Calculations on an Au substitutional on Se (Au_Se) (4-fold site) in monoclinic Bi2 O10 Se3 (C2/c, No. 15) (1 of 6 replaced) with PBEsol yield a net μ_spin per cell of 3 Bohr magnetons and a maximum site-projected spin moment of 0.426 Bohr magnetons.

Calculations on In substituting for Zn (site 2 of 3) in Sr2Zn4AlSn3 (C222) (1 in 12) with r²SCAN+rVV10 yield an energy of substitution of 0.3 eV.